Computed values

crystal; system; functional; remark; initial-state contribution to the O 1s binding energy shift from the average over O atoms in the defect-free film [eV]; O 1s binding energy shift without final-state effects, relative to the same atom in the absence of the defect [eV]
amorphous InGaZnO4; "O atom (bonded to 2 Ga and 1 Zn; 3.06 Å from the defect) at interstitial H (charge -1; as H on metal; nearest metals Ga at 1.7 Å, Zn at 1.7 Å, Ga at 3.0 Å, In at 3.3 Å and Ga at 3.4 Å)"; DFT-r2SCAN; "not checked against measurements; a learned potential made the glass; the structure isn't a minimum in HSE06; usually not the lowest form at this charge; without the cell's charged background, about 0.2 eV higher per unit of positive charge; with the core hole its sign may differ"; -0.64; -0.42